InGa4Al [C2/m]
functional: r²SCAN
resistivity × MFP, worst axis: 16.6 ×10⁻¹⁶ Ω m²

AuAsTe4 [C2/m]
functional: r2SCAN+rVV10
resistivity × MFP, worst axis: 12.4 ×10⁻¹⁶ Ω m²

ordered Hf1.5Zr0.5Rh [P4/mmm]
functional: r²SCAN
resistivity × MFP, worst axis: 23.5 ×10⁻¹⁶ Ω m²

La2Ag3Zn4Al [P-4m2]
functional: r²SCAN
resistivity × MFP, worst axis: 25.3 ×10⁻¹⁶ Ω m²

ScPt2Ga [Cmcm]
functional: r²SCAN
resistivity × MFP, worst axis: 25.2 ×10⁻¹⁶ Ω m²

Pd2AgCd3 [P4/mmm]
functional: r²SCAN
resistivity × MFP, worst axis: 11.5 ×10⁻¹⁶ Ω m²

Ba4AgGa [P4/mmm]
functional: r2SCAN+rVV10
resistivity × MFP, worst axis: 178 ×10⁻¹⁶ Ω m²

ScCu3Zn6 [P2_1/c]
functional: r²SCAN
resistivity × MFP, worst axis: 16.2 ×10⁻¹⁶ Ω m²

MgRuGa [Pmmm]
functional: r²SCAN
resistivity × MFP, worst axis: 23.2 ×10⁻¹⁶ Ω m²

Ni10Sn5P3 [P-1]
functional: r²SCAN
resistivity × MFP, worst axis: 32.8 ×10⁻¹⁶ Ω m²

Ti8Pd3Ag [P4/mmm]
functional: r²SCAN
resistivity × MFP, worst axis: 27.3 ×10⁻¹⁶ Ω m²

La4Rh2Ir [Fdd2]
functional: r²SCAN
resistivity × MFP, worst axis: 47.1 ×10⁻¹⁶ Ω m²

Sr3In2Sn3 [Cmcm]
functional: r²SCAN
resistivity × MFP, worst axis: 71.1 ×10⁻¹⁶ Ω m²

La2Mg4RuIr [Amm2]
functional: r²SCAN
resistivity × MFP, worst axis: 32.1 ×10⁻¹⁶ Ω m²

MgIrZn [Imma]
functional: r²SCAN
resistivity × MFP, worst axis: 29.6 ×10⁻¹⁶ Ω m²

LaAu2InGa [P4/nmm]
functional: r²SCAN
resistivity × MFP, worst axis: 24.4 ×10⁻¹⁶ Ω m²